Simulation summary

4H-SiC (P63mc), P substituting for Si (site 1 of 2), under +1% of biaxial strain in the (0001) plane, 1 in 16 by LDA -> calculated max. energy gap near EF 2.005 eV, calculated ε(lowest unoccupied) − ε(highest occupied) 0.000 eV; vs observed: undoped SiC (4H, P63mc): band gap 3.1 eV (298 K)